## amorphous indium-gallium oxide (2:1 In:Ga), In atom (bonded to 5 O at 2.08 to 2.29 Å), defect-free, quenched sample 7
HSE06 on r2SCAN geometries results
remark: such values missed their lab check, which had only other elements; a learned potential made the glass
¹¹⁵In quadrupolar coupling constant C_Q: 265 MHz

## In-Ga-Zn oxide (amorphous, 3:2:1 metal atomic ratio), In atom (bonded to 6 O at 2.12 to 2.49 Å) (the lower in coupling of 2 such), defect-free, quenched sample 3
DFT (r2SCAN) results
remark: such values missed their lab check, which had only other elements; a learned potential made the glass
¹¹⁵In quadrupolar coupling constant C_Q: -249 MHz
η (EFG): 0.79

## amorphous In-Ga-Zn oxide (In:Ga:Zn = 4:1:1), In atom (bonded to 6 O at 2.07 to 2.41 Å), defect-free, quenched sample 6
HSE06 on r2SCAN geometries results
remark: such values missed their lab check, which had only other elements; a learned potential made the glass; the sign means little, as η is near 1
¹¹⁵In quadrupolar coupling constant C_Q: -271 MHz

## amorphous In-Zn oxide (In:Zn = 2:1), In atom (bonded to 6 O; 2.61 Å from the defect) at interstitial H (charge +1; as a hydroxyl; nearest metals Zn at 2.4 Å, Zn at 2.5 Å, In at 2.6 Å, Zn at 2.6 Å and Zn at 3.0 Å)
HSE06 on r2SCAN geometries results
remark: such values missed their lab check, which had only other elements; a learned potential made the glass; the sign means little, as η is near 1
¹¹⁵In quadrupolar coupling constant C_Q: 130 MHz

## amorphous indium-gallium oxide (1:2 In:Ga), In atom (bonded to 6 O; to 5 O without the defect; 3.37 Å from the defect) at an O vacancy (charge +2; the missing O was bonded to 2 Ga; nearest metals Ga at 2.2 Å, Ga at 2.7 Å, Ga at 2.9 Å, In at 3.4 Å and In at 3.5 Å)
DFT (r2SCAN) results
remark: such values missed their lab check, which had only other elements; a learned potential made the glass
¹¹⁵In quadrupolar coupling constant C_Q: 225 MHz
η (EFG): 0.77

## amorphous In-Zn oxide (In:Zn = 5:1), In atom (bonded to 5 O; 3.94 Å from the defect) at an O vacancy (charge +2; the missing O was bonded to 4 In; nearest metals In at 2.1 Å, In at 2.4 Å, In at 2.6 Å, In at 3.1 Å and In at 3.1 Å)
LAK on r2SCAN geometries results
remark: such values missed their lab check, which had only other elements; a learned potential made the glass
¹¹⁵In quadrupolar coupling constant C_Q: -195 MHz

## In-Ga-Zn oxide (amorphous, 2:3:1 metal atomic ratio), In atom (bonded to 5 O; 3.87 Å from the defect) at interstitial H (charge -1; as H on metal; nearest metals Zn at 1.6 Å, Ga at 1.7 Å, Ga at 3.2 Å, Ga at 3.5 Å and Zn at 3.6 Å)
HSE06 on r2SCAN geometries results
remark: such values missed their lab check, which had only other elements; a learned potential made the glass; usually not the lowest form at this charge
¹¹⁵In quadrupolar coupling constant C_Q: 141 MHz

## amorphous In-Ga oxide (In:Ga = 3:1), In atom (bonded to 6 O; 2.66 Å from the defect) at interstitial H (charge -1; as a hydroxyl; nearest metals Ga at 2.4 Å, In at 2.4 Å, In at 2.5 Å, In at 2.7 Å and In at 3.5 Å)
LAK on r2SCAN geometries results
remark: such values missed their lab check, which had only other elements; a learned potential made the glass; metals trap two of the electrons, and in HSE06 such forms are almost never as stable as charge +1; includes a lasting rearrangement of the glass
¹¹⁵In quadrupolar coupling constant C_Q: 201 MHz